Simulation summary

Formula  Space group  Case  Functional  Remark  Result
dehydroxylated α-quartz SiO2(0001) with siloxane bridges  -  etch step (*O)2SiF2 + HF(g) + NH3(g) → (*O)SiF3 + *OH + NH3(g) (HF breaking the Si-O back bond, with NH3 as the proton's relay; once the site has reacted with 2 HF), computational cell spanning 1.44 nm² in the surface plane  rev-vdW-DF2//r²SCAN+rVV10  r2SCAN+rVV10 missed its lab check on barriers; a barrierless path may exist; a better way to the gas may need less; a higher saddle may lie on the way; the saddle covers only a later part of the step  ΔE_overall (maximum of later-state minus earlier-state energy, incl. desorption) 1.03 eV
zero-bias MIM junction of FE Hf0.5Zr0.5O2(001) (Pca2_1) with Au(110) on both sides  -  8-cation-layer film, cation-ordered, strained fcc Au electrodes matching the film, abrupt single domain, cubic fluorite taken as zero polarization, at the interface behind the polarization vector  r²SCAN+rVV10  not checked against measurements; the electrode is strained by up to 6.0%; an electrode reconstructed; the film reconstructed here  d_int (last cation plane of the film to first plane of the electrode) 3.07 angstrom; buckling Δz of the first electrode plane 0.45 angstrom; area-normalized Bader charge of the adjacent half-electrode 1.65 e/nm²; average net charge on the film's outermost oxygen atoms from Bader analysis -1.21 e; furthest extent of the film's oxygen beyond its last cation layer towards the electrode 1.32 angstrom
gaseous Ge(NHMe)4  -  name: tetrakis(methylamino)germane  binary-encounter-Bethe (BEB) theory on G0W0 levels//ωB97X-D3(BJ)  not checked against measurements  total ionisation cross section σ_ion for 10 eV electrons 0.573 Å²; total ionisation cross section σ_ion for 12 eV electrons 1.75 Å²; total ionisation cross section σ_ion for 15 eV electrons 4.27 Å²; total ionisation cross section σ_ion for 20 eV electrons 10.1 Å²; total ionisation cross section σ_ion for 30 eV electrons 18.5 Å²; total ionisation cross section σ_ion for 50 eV electrons 25.3 Å²
ordered Hf0.5Zr0.5O2  Pc, #7  Sr–Ti complex (Sr_Hf–Ti_Hf), polar orthorhombic phase, Hf and Zr in alternate (001) planes, charge -1, spin 1/2, about C1 symmetry, nucleus: Hf with 7 O at 2.03 to 2.27 Å, 2.08 Å from the atom with the most spin  DFT-HSE06  this charge is never the stable one; the isotropic part lacks core polarization  A_iso(¹⁷⁷Hf) -25.5 MHz; ¹⁷⁷Hf anisotropic hyperfine parameter b (A∥ = a + 2b) 0.71 MHz
bare diamond(001) surface, 2×1 reconstructed  -  neutral Si atom on C's site, cell cross-section 1.01 nm² parallel to the surface  ωB97M-V//r²SCAN+rVV10  r2SCAN+rVV10 missed its lab check; a structure isn't fully relaxed; its electronic state is in doubt  layer-9-to-layer-4 segregation energy, beneath-dimer-row position, negative values favour segregation 1.48 eV
reaction Ta(HN(CH3)2)(N(CH3)2)4N* → Ta(N(CH3)2)4N* + HN(CH3)2* on N-terminated ε-TaN(10-11)  -  -  optB88-vdW//rev-vdW-DF2  the same calculation in rev-vdW-DF2 missed its lab check  reaction barrier measured from the adsorbed reactant 0.23 eV
hydroxylated α-Al2O3(0001) surface (15.3 bridging OH nm⁻²)  -  reaction O-H* + Sb(NMe2)3 → O-Sb(NMe2)2* + HNMe2 (first ligand exchange), cell cross-section 1.37 nm² parallel to the surface  rev-vdW-DF2//r²SCAN+rVV10  not checked against measurements; includes a rearrangement after desorption  desorption energy of the gas-phase product -0.36 eV
wurtzite AlN co-doped with Li (2.08% of cation sites) and Hf (4.17% of cation sites)  -  fully relaxed, one Al45Hf2LiN48 SQS, uniform switching through the layered hexagonal (P6_3/mmc) structure  r²SCAN+rVV10  not checked against measurements  activation barrier for ferroelectric switching 181.7 meV per formula unit; energy of the switched state referenced to the as-built state, dopants staying on the same sites -2.0 meV per formula unit; spontaneous polarization P_s (half the switched charge along c) 131.2 μC/cm2